Computed values

r2SCAN+rVV10 run on hydroxylated m-ZrO2(-111) slab with 4.5 bridge-bonded OH per nm² of surface, C atom (bonded to H, 2 C and Hf; C-C 1.41 to 1.42 Å, C-Hf 2.53 Å; one of 5 alike) of intact adsorbed HfCp2Cl2, coverage 0.75 per nm² (remark: partly dissociated, with a bond stretched by over 18%; at best metastable, as a reacted form is lower; a bond of the surface opens) finished: C–H bond length = 1.08 Å, z − z(top heavy atom of the adsorbate-free surface) = 3.7 Å
r2SCAN+rVV10 run on α-cristobalite SiO2(101) with 4.9 single silanols per nm², C atom (bonded to H and 2 C; one of 3 alike) of intact adsorbed Sc(MeCp)3, coverage 0.61 per nm² (remark: partly dissociated, with a bond stretched by over 18%) finished: C–H bond length = 1.08 Å, minimum bond distance r_min(C–C) = 1.40 Å, maximum bond distance r_max(C–C) = 1.43 Å, z − z(top heavy atom of the adsorbate-free surface) = 2.3 Å
r2SCAN+rVV10 run on pristine platinum (111) substrate, C atom (in C9H15Pt; bonded to 3 H and Pt; 5.7 Å above the adsorbate-free surface's top heavy atom) of the adsorbed product of the step Pt(MeCp)Me3 → C9H15Pt* + H* (Pt(MeCp)Me3 dissociates at a C-H bond of the ring's methyl), coverage 0.94 per nm² (remark: the program warned about the relaxation's electronic state; the product may have lower forms) finished: C–H bond length = 1.09 Å, C–Pt bond length = 2.05 Å
r2SCAN+rVV10 run on fluorinated bixbyite-type Y2O3(111) with 3.1 F atoms/nm² in bridge sites, C atom (in C5HF6O2; bonded to H and 2 C) of reacted hexafluoroacetylacetone (enol) (split into C5HF6O2 (on Y) and H (on O)), coverage 0.52 per nm² (remark: other products may be lower) finished: C–H bond length = 1.08 Å, minimum bond distance r_min(C–C) = 1.39 Å, maximum bond distance r_max(C–C) = 1.41 Å, z − z(top heavy atom of the adsorbate-free surface) = 2.1 Å
r2SCAN+rVV10 run on bare AlN(10-10), C atom (in C6H16NSi; bonded to 3 H and C; C-C 1.53 Å) of reacted SiH3(NiPr2) (split into C6H16NSi (on Al and N) and H (on Al)), coverage 1.08 per nm² (remark: other products may be lower) finished: C–H bond length = 1.09 Å, z − z(top heavy atom of the adsorbate-free surface) = 3.1 Å
r2SCAN+rVV10 run on Si(100)-(2×1), with one OH and one H on each dimer, and every OH on the same side of the row, C atom (in a molecule with no bond to the surface; bonded to 3 H and C) of intact adsorbed BuNH2, coverage 0.85 per nm² (remark: the surface is metastable, as it has a lower form) finished: C–H bond length = 1.09 Å, internuclear distance of the carbon-carbon bond = 1.52 Å, z − z(top heavy atom of the adsorbate-free surface) = 2.8 Å
r2SCAN+rVV10 run on amorphous InGaZnO4 with a surface OH density of 6.9 nm⁻², C atom (in C3H7AlO; bonded to 3 H and C; one of 2 alike) of the adsorbed product of the step O-H* + O-AlMe(OiPr)* → (O)2Al(OiPr)* + CH4 (earlier: AlMe2(OiPr) monomer binds at O-H and loses Me as CH4), coverage 0.86 per nm² (remark: one small patch, and a learned potential made the glass; the surface is metastable, as it has a lower form; the product may have lower forms) finished: C–H bond length = 1.09 Å, internuclear distance of the carbon-carbon bond = 1.51 Å, z − z(top heavy atom of the adsorbate-free surface) = 2.2 Å
r2SCAN+rVV10 run on pristine tungsten (110) substrate, C atom (bonded to H and 2 C, and to W of the surface; C-C 1.44 to 1.47 Å, C-surface W 2.19 Å; one of 2 alike) of intact adsorbed benzaldehyde, coverage 0.88 per nm² finished: C–H bond length = 1.08 Å, z − z(top heavy atom of the adsorbate-free surface) = 2.2 Å
r2SCAN+rVV10 run on GaN(0001), with OH on three in four of the top Ga atoms and H2O on the rest, C atom (in C3H9Si; bonded to 3 H and Si; one of 3 alike) of reacted SiMe3Cl (split into C3H10OSi (with OH from the slab, with no bond to the surface) and Cl (on Ga)), coverage 0.95 per nm² (remark: the slab has an unscreened polarization field; the surface is metastable, as it has a lower form; other products may be lower) finished: C–H bond length = 1.09 Å, C–Si bond length = 1.86 Å, z − z(top heavy atom of the adsorbate-free surface) = 3.5 Å
r2SCAN+rVV10 run on pristine ruthenium (0001) substrate, C atom (bonded to H, 2 C and Mo, and to Ru of the surface; C-C 1.47 Å, C-Mo 2.41 Å, C-surface Ru 2.25 Å) of intact adsorbed Mo(C6H6)2, coverage 0.99 per nm² (remark: partly dissociated, with a bond stretched by over 18%; at best metastable, as a reacted form is lower) finished: C–H bond length = 1.09 Å, z − z(top heavy atom of the adsorbate-free surface) = 2.4 Å
r2SCAN+rVV10 run on pristine cobalt (0001) substrate, C atom (in C6H14N; bonded to 3 H and C; one of 4 alike) of the adsorbed product of the step SiH3(NiPr2) → SiH3* + NiPr2*, coverage 1.19 per nm² (remark: the product may have lower forms) finished: C–H bond length = 1.09 Å, internuclear distance of the carbon-carbon bond = 1.53 Å, z − z(top heavy atom of the adsorbate-free surface) = 3.3 Å
r2SCAN+rVV10 run on clean amorphous Al2O3 surface, C atom (in C2H6In; bonded to 3 H and In; one of 2 alike) of reacted InMe3 (split into C2H6In (on O) and CH3 (on Al)), coverage 0.90 per nm² (remark: one small patch, and a learned potential made the glass; other products may be lower) finished: C–H bond length = 1.09 Å, C–In bond length = 2.14 Å, z − z(top heavy atom of the adsorbate-free surface) = 1.8 Å
r2SCAN+rVV10 run on clean (110) surface of RuAl, C atom (bonded to H, 2 C and Ru, and to Ru of the surface) of intact adsorbed (2,4-dimethylpentadienyl)(ethylcyclopentadienyl)ruthenium, coverage 1.00 per nm² (remark: partly dissociated, with a bond stretched by over 18%) finished: C–H bond length = 1.14 Å, internuclear distance of the carbon-carbon bond = 1.45 Å, C–Ru bond length = 2.20 Å, adsorbate–substrate bond distance d(C–Ru) = 2.25 Å, z − z(top heavy atom of the adsorbate-free surface) = 2.4 Å
r2SCAN+rVV10 run on amorphous Si2N2O with surface densities of 1.7 NH2, 3.4 OH and 3.4 NH per nm², C atom (bonded to 3 H and O; one of 4 alike) of intact adsorbed Hf(OMe)4, coverage 0.85 per nm² (remark: one small patch, and a learned potential made the glass; the surface is metastable, as it has a lower form) finished: C–H bond length = 1.10 Å, C–O bond length = 1.41 Å, z − z(top heavy atom of the adsorbate-free surface) = 1.5 Å
r2SCAN+rVV10 run on clean (100) surface of TiN, C atom (in C3H8N; bonded to 3 H and C) of the adsorbed product of the step Zr(NEtMe)4 → Zr(NEtMe)3* + NEtMe*, coverage 0.86 per nm² (remark: the product may have lower forms) finished: C–H bond length = 1.09 Å, internuclear distance of the carbon-carbon bond = 1.53 Å, z − z(top heavy atom of the adsorbate-free surface) = 3.5 Å
r2SCAN+rVV10 run on HfO2 (amorphous, 6.7 surface F per nm²), C atom (bonded to 3 H and C; C-C 1.52 Å) of intact adsorbed Ru(EtCp)2, coverage 0.84 per nm² (remark: one small patch, and a learned potential made the glass; the surface is metastable, as it has a lower form) finished: C–H bond length = 1.09 Å, z − z(top heavy atom of the adsorbate-free surface) = 0.7 Å